First-principles data

According to r²SCAN, La7In3 (space group Immm) has a reflectivity at 450 nm of 59 %, a reflectivity at 550 nm of 63 %, a reflectivity at 633 nm of 62 % and a reflectivity at 650 nm of 62 %.